Compound  Case  Theory  Remark  Result
HCOOH on unpassivated GaN(10-10)  coverage 1.01 per nm², intact  RPBE-D3//r2SCAN+rVV10  not checked against measurements; at best metastable, as a reacted form is lower in r2SCAN+rVV10  E<sub>ads</sub> (negative for stable adsorption) -1.34 eV
Mo(CH2CHCH2)Cp(CO)2 adsorbed on Mo(321) precovered with 10.8 NH per nm²  1.67 nm² cell  RPBE//rev-vdW-DF2  the same calculation in rev-vdW-DF2 missed its lab check on clean surfaces; an adsorbed state may be short-lived; it may split as it lands  adsorption energy (negative values indicate binding) 0.24 eV
Co(CO)4 adsorbed on Al/Co-terminated CoAl(110) precovered with 3.3 C2H5 per nm²  0.91 nm² cell  RPBE//rev-vdW-DF2  the same calculation in rev-vdW-DF2 missed its lab check on clean surfaces; it may split as it lands  adsorption energy (negative values indicate binding) -2.10 eV
AlH2Br adsorbed on Al-terminated D023-ZrAl3(110)  -  RPBE//rev-vdW-DF2  the same calculation in rev-vdW-DF2 missed its lab check  adsorption energy (negative values indicate binding) -1.72 eV; formation energy with Al(s), HBr(g) and H<sub>2</sub>(g) as reference states -1.93 eV
N<sub>2</sub>O adsorbed on Ir(111) already carrying 2.9 CH<sub>2</sub>CHCH<sub>2</sub> adsorbates per square nanometre  1.03 nm² cell  RPBE//rev-vdW-DF2  the same calculation in rev-vdW-DF2 missed its lab check on clean surfaces  adsorption energy (negative values indicate binding) 0.27 eV; shift in adsorption energy vs. the clean surface (positive if weaker) 0.01 eV
trisilylamine adsorbed on hydroxylated bixbyite In2O3(111), with 3.4 bridging OH per nm²  coverage 0.56 per nm², intact  r2SCAN+rVV10  not checked against measurements; at best metastable, as a reacted form is lower in r2SCAN+rVV10; a bond of the surface opens  E<sub>ads</sub> (negative for stable adsorption) -1.50 eV
GeH<sub>4</sub> adsorbate on 4H-SiC(0001) with a complete Si–H termination layer  coverage 1.02 per nm², intact  HSE06-D3//r2SCAN+rVV10  not checked against measurements  E<sub>ads</sub> (negative for stable adsorption) -0.23 eV
ZrCl<sub>4</sub> on Si(111) whose top Si atoms each carry one OH  coverage 0.87 per nm², intact  RPBE-D3//r2SCAN+rVV10  not checked against measurements; an idealized termination; at best metastable, as a reacted form is lower in r2SCAN+rVV10  E<sub>ads</sub> (negative for stable adsorption) -0.66 eV